Ti2S3Te [No. 156] by r2SCAN+rVV10 -> density 4.166 g/cm³, average nearest-neighbor distance 2.476 Å, lattice constant a 3.490 Å, unit-cell parameter c 12.08 Å, mean first-shell distance at the Ti site 2.420 Å